| Formula | Case | Functional | Remark | Gain of s electrons in the atom's sphere (relative to the same atom without the defect) |
|---|---|---|---|---|
| amorphous InGaZnO4 (a-InGaZnO4) | In atom (with a share of the trapped electrons; neighbours O at 2.10, 2.30 and 2.34 Å; nearest metal In at 2.82 Å; 2.56 Å from the defect) at interstitial H (charge -1; as a hydroxyl; nearest metals In at 2.5 Å, In at 2.5 Å, In at 2.6 Å, Zn at 2.9 Å and Ga at 3.1 Å) | r²SCAN | a learned potential made the glass; metals trap two of the electrons, and in HSE06 such forms are almost never as stable as charge +1; includes a lasting rearrangement of the glass | 0.26 |